Simulation summary

Compound & Symmetry & Case & Theory & Relative volume change [%] \\
\hline
Zr$_{8}$Mo$_{4}$CN$_{3}$ & P-3m1 & at 16 GPa & r2SCAN & -7.949 \\
Cu2ZnSnO4 & P4mm & at 4 GPa & r2SCAN+D3(BJ) & -8.853 \\
Re$_{3}$O$_{4}$ & R-3m & at 6 GPa & PBEsol & -1.741 \\
In4AlPSb4 & P4mm & at 2 GPa & PBEsol & -4.078 \\
lutetium nickel borocarbide & I4/mmm & at 6 GPa & PBE & -2.917 \\
BiScO3 & P4mm & at 8 GPa & PBEsol & -7.925 \\
SiGeO4 & P1 & at 2 GPa & r2SCAN & -10.88 \\
SnSTe & P3m1 & at 6 GPa & PBE+D3(BJ) & -10.37 \\
CdB$_{2}$HfO$_{6}$ & R-3 & at 6 GPa & PBEsol & -3.939 \\
ordered In$_{0.25}$Ga$_{0.75}$Se$_{0.5}$S$_{0.5}$ & P3m1 & at 4 GPa & PBE+D3(BJ) & -8.840 \\
α-anhydrous beryllium sulfate & - & at 2 GPa & PBE & -5.756 \\
Bi$_{3}$As$_{5}$ & R3m & at 3 GPa & PBEsol & -5.272 \\
ordered Hf$_{0.4}$Zr$_{0.6}$O$_{2}$ & R-3m & at 2 GPa & PBEsol & -0.744 \\
HfTa3O8 & R-3 & at 3 GPa & PBEsol & -1.084 \\
CdSnSe$_{2}$ & P-6m2 & at 3 GPa & r2SCAN+rVV10 & -11.67 \\
hcp elemental ruthenium & - & at 7.5 GPa & PBEsol & -2.022 \\